Simulation summary

| Compound | Case | Functional | Remark | Minimum principal strain of the electrode matched to the film (tensile positive) [%] | Higher principal epitaxial strain of the electrode on the film (tensile positive) [%] |
|---|---|---|---|---|---|
| metal–ferroelectric–metal stack (Pca2_1 Hf$_{0.5}$Zr$_{0.5}$O$_{2}$ (001) film, TaC (001) electrodes, short-circuited) | abrupt monodomain MFM stack, ordered alloy of 8 cation layers, rs-TaC strained to the ferroelectric's lattice, P with respect to cubic fluorite | r²SCAN+rVV10 | not checked against measurements | 1.1 | 5.3 |
| tetragonal (P4mm) PbTiO$_{3}$(001) sandwiched between short-circuited Ir(001) electrodes | film of 16 cation layers, bottom termination TiO$_{2}$, top termination PbO, face-centred cubic Ir electrodes matched to the film lattice, ideal abrupt interfaces, single-domain | r²SCAN+rVV10 | not checked against measurements | 0.8 | 0.8 |